Calculated properties

Within DFT (r2SCAN), Ag6Au5Zn (space group Immm) is found to have a principal EFG component V_zz at the Zn site of 2.30 ×10²¹ V/m², a η_Q(Zn) of 0.33, a Zn quadrupolar coupling magnitude of 6.79 MHz and a highest Zn NQR frequency of 2.00 MHz.

Within DFT (r2SCAN), Cs2CeGe3O9 (space group P63/m) is found to have a principal EFG component V_zz at the Cs site of 10.1 ×10²¹ V/m², a η_Q(Cs) of 0.00, a Cs quadrupolar coupling magnitude of 0.836 MHz, a highest Cs NQR frequency of 0.179 MHz, a principal EFG component V_zz at the Ce site of -5.54 ×10²¹ V/m² and a η_Q(Ce) of 0.00.